Simulation summary

## α-cristobalite SiO2 (101) with silanol number α_OH = 4.9 nm⁻² (single silanols), surface O atom (bonded to Si, and to Al of the adsorbate; 0.3 Å below the adsorbate-free surface's top heavy atom) beside the adsorbed product of the step O-SiMe3* + [AlMe2(OiPr)]2 → O-Al2Me3(OiPr)2* + SiMe4 (earlier: SiMe3(NMe2) binds at O-H and loses NMe2 as HNMe2), adsorbed at a surface density of 0.61 × 10¹⁴ per cm²
HSE06 ΔSCF on r2SCAN+rVV10 geometries results
remark: its lab check passed, but had no case like this; the product may have lower forms
BE(O 1s) relative to E_vac of the surface prior to adsorption (single-line experimental calibration): 536.74 eV
O 1s binding energy shift relative to the substrate peak: -1.21 eV